Computed values

Zn4SSeTe2 (I-42m) was studied in r2SCAN+D3(BJ)-ATM, where its hole effective mass m$_{h}$* harmonically averaged over directions equals 0.271 m_e.
MgHg2ZnTe3S (Cm) was studied in r2SCAN, where its hole effective mass m$_{h}$* harmonically averaged over directions equals 0.186 m_e, its maximum phonon frequency at Γ (simulation cell) equals 318.6 cm⁻¹ and its ΔH$_{mix}$ relative to MgHg$_{2}$ZnS$_{4}$ (I$\bar{4}$2m) and MgHg$_{2}$ZnTe$_{4}$ (I$\bar{4}$2m) equals 17.69 meV atom⁻¹.
the calcium magnesium selenide Ca$_{2}$MgSe$_{3}$ (P$\bar{3}$m1) was studied in WC, where its hole effective mass m$_{h}$* harmonically averaged over directions equals 0.401 m_e.
TiSiC2 (P3m1) was studied in OFR2, where its hole effective mass m$_{h}$* harmonically averaged over directions equals 0.399 m_e.